We ran r2SCAN+rVV10 on a free-standing (101) film of 6 cation layers cut from polar orthorhombic (Pca21) ZrO2 (polar axis c, with 3 H2O taken up on each face and 1 × (H⁺ taken off on the positive face and H⁺ added on the negative face) per 37 Å² cell) (remark: not checked against measurements) and found that its mean bond length of H2O bound to 1 cation (at the polarization's positive face) is 2.29 Å and its mean Bader charge of H2O bound to 1 cation (at the polarization's positive face) is -0.01 e.